Simulation summary

Q: What does r2SCAN+rVV10 give for AuBaLiS2 (P3m1)?
A: The volume is 22.7 Å^3/atom.

Q: What does r2SCAN meta-GGA give for YbAc2S4 (I-42d)?
A: The calculated energy gap is 0.48 eV.

Task: estimate the r2SCAN meta-GGA result for SnIn6Sc2C (R-3m).
Answer: spectral width of the hyperbolic region 0.00 eV, C* value in CIELAB colour space 1, CIELAB L* 94, a* 0.00, colour coordinate b* 1 and minimum plasma frequency over polarization directions 2.23 eV

Task: estimate the HSE06+D3 result for ZnKAs (Pnma).
Answer: total magnetic moment per atom 0.00 Bohr magnetons per atom